## fluorinated (-111) face of monoclinic-phase HfO2 carrying 18.3 fluorine atoms per square nanometer, surface Hf atom (bonded to 3 O and 4 F, and to Cl of the adsorbate; 1.8 Å below the adsorbate-free surface's top heavy atom) beside intact adsorbed HfCl4, at a coverage of 0.76/nm²
r2SCAN ΔSCF on r2SCAN+rVV10 geometries results
remark: its lab check passed, but had no case like this; the surface is metastable, as it has a lower form; partly dissociated, with a bond stretched by over 18%; a bond of the surface opens; less sure, as electrons probably drifted into a level that the hole pulls down; less sure for a transition metal in a compound
Hf 4f7/2 chemical shift referenced to the substrate's own Hf 4f7/2 line: 0.96 eV
Hf 4f7/2 XPS shift due to final-state effects, measured from the substrate's own peak: 0.11 eV